First-principles data

Compound, Symmetry, Theory, r2SCAN superconducting critical temperature from the anisotropic Eliashberg equations [K], lab value
vanadium aluminum carbide MAX phase, No. 194, anisotropic Eliashberg theory in r²SCAN, 0.2, -
TiNb2C2, R-3m, anisotropic Eliashberg theory in r²SCAN, 0.0, -
W2CoB2, Immm, anisotropic Eliashberg theory in r²SCAN, 0.2, -
Nb2SnC MAX phase, P63/mmc, anisotropic Eliashberg theory in r²SCAN, 1.4, superconducting temperature = 7.8 K